DFT results

Within DFT (LDA), B<sub>2</sub>CSe in I-42d is found to have a hole mass (harmonic mean over directions) of 0.350 m_e, a shear modulus (Hill average) of 192.3 GPa, a Young's modulus (Hill average) of 441.7 GPa, an elastic constant C11 of 422.0 GPa and an elastic constant C12 of 78.51 GPa.
Within DFT-HSE06, InAlPSb in Pmm2 is found to have a theoretical band gap of 0.87 eV.
InAlSe<sub>2</sub>Te in Cm was studied in r2SCAN+rVV10, where its volume equals 26.1 Å³ per atom.
Within PET-OMAD-S (machine-learned potential), BAl<sub>2</sub>P<sub>2</sub>As in I-4m2 is found to have an elastic constant C44 of 57.91 GPa, a Poisson's ratio (Hill average) of 0.284, a Vickers hardness (empirical estimate) of 7.305 GPa, a longitudinal speed of sound in a polycrystal of 7.166 km/s, a transverse speed of sound in a polycrystal of 3.938 km/s and an elastic Debye temperature of 499.7 K.
Within DFT-PBEsol, PtNiCu<sub>2</sub> in P4/mmm (remark: doubtful) is found to have a mean Fermi velocity of 2.394 10⁵ m/s.
Al2BAs3 in I-4m2 (-1.5% biaxial strain in the (001) plane) was studied in DFT-r2SCAN, where its strain normal to the (001) plane equals 1.071 %.
Within DFT-PBEsol, NaTlSeTe in I212121 (on the lattice of NaInSeTe) (remark: doubtful) is found to have a mean electronic relative permittivity of 7.883 and a long-wavelength refractive index (mean over directions) of 2.808.
BaMn2SbAs in I4mm was studied in PBEsol+SOC (remark: not the ground state), where its net magnetic moment equals 0.82 μB per atom.
Within DFT-r2SCAN, Mn<sub>3</sub>CrRu<sub>4</sub> in Im-3m is found to have a net magnetic moment of 1.45 μB per atom.
Within DFT-PBEsol, Nb2TiAlC2 in P63mc is found to have a volume of 13.0 Å³ per atom.
TiNbRu4Rh2Al4 in C2/m was studied in MACE-MPA-0 (machine-learned potential), where its bulk modulus equals 230 GPa.
BeCdSSe in R3m was studied in DFT-HSE06, where its formation energy equals -0.69 eV per atom.
Cd2ZnSe3 in Cc was studied in DFT-r2SCAN, where its mean distance from Cd to its 4 nearest neighbours equals 2.652 Å.
YTi3 in P63/mmc (on the lattice of YZr3) was studied in AM05, where its density of states within about 0.2 eV of the Fermi level equals 1.788 states/eV per atom.
Within DFT-HSE06, RuPSe in P2<sub>1</sub>/c is found to have a theoretical band gap of 0.83 eV.
VTi<sub>3</sub>C<sub>4</sub> in I4/mmm was studied in r2SCAN+SOC, where its formation energy equals -0.93 eV per atom.